compound & symmetry & case & functional & result \\
\hline
rhombohedral SrNiSi$_2$ & R3m & neutral strontium monovacancy (VSr), 32-site supercell & DFT (PBEsol) & electronic density of states near the Fermi level (within about 0.4 eV) 0.323 states/eV per atom \\
tetragonal Ti$_5$Ru$_4$Al & P4/mmm & neutral aluminum monovacancy (VAl), 40-site supercell & r2SCAN+D3(BJ) & electronic density of states near the Fermi level (within about 0.4 eV) 0.415 states/eV per atom \\
hexagonal TaNbMo$_4$P$_6$ & P-6m2 & antimony incorporated on the phosphorus sublattice (SbP) (next to 3 Mo and 3 Ta), 1/18 substitution & DFT (r2SCAN) & electronic density of states near the Fermi level (within about 0.4 eV) 0.439 states/eV per atom \\
rhombohedral V$_2$Te$_3$ & R-3c & - & SCAN+rVV10 & electronic density of states near the Fermi level (within about 0.4 eV) 0.700 states/eV per atom; largest local spin magnetic moment μ$_{spin}$ 2.171 Bohr magnetons \\
VFeP & Pnma & - & DFT (r2SCAN) & electronic density of states near the Fermi level (within about 0.4 eV) 0.638 states/eV per atom \\
tetragonal Y$_2$PtCu$_4$Ga$_3$ & P-4m2 & neutral platinum-on-gallium antisite defect (PtGa) (5-fold site), 30-site supercell & HISS & electronic density of states near the Fermi level (within about 0.4 eV) 0.390 states/eV per atom \\
monoclinic Nb$_3$Ru$_5$Co$_2$Ag$_2$ & Pm & - & DFT (PBEsol) & electronic density of states near the Fermi level (within about 0.4 eV) 0.852 states/eV per atom; near-E$_F$ spin polarization -4.74 %; largest local spin magnetic moment μ$_{spin}$ 0.472 Bohr magnetons \\
orthorhombic PtPd$_4$Cu$_3$ & Pmma & - & DFT (LDA) & electronic density of states near the Fermi level (within about 0.4 eV) 0.928 states/eV per atom \\